Q: What does r²SCAN give for a neutral Te vacancy (site 1 of 2) in rhombohedral La8Ge3AsTe4 (space group R-3m) (32 atoms per supercell, pure elements as reference)?
A: The formation energy is 4.66 eV.

Q: What does HSE06 give for neutral antisite Bi on the Ti sublattice (site 2 of 2) in hexagonal Ti4InBiN2 (space group P-6m2) (32 atoms per supercell, pure elements as reference) (remark: doubtful: it includes the strain energy of another functional's geometry)?
A: The formation energy is 5.10 eV.

Q: What does LDA give for neutral antisite Cu on the Ag sublattice in tetragonal AgCuZn2 (space group I-4m2) (36 atoms per supercell, pure elements as reference) (remark: doubtful: it includes the strain energy of another functional's geometry)?
A: The formation energy is 0.08 eV.

Q: What does r²SCAN give for a neutral Co vacancy (site 3 of 3) in orthorhombic FeCo5Ni12 (space group Cmmm) (36 atoms per supercell, pure elements as reference)?
A: The formation energy is 1.70 eV.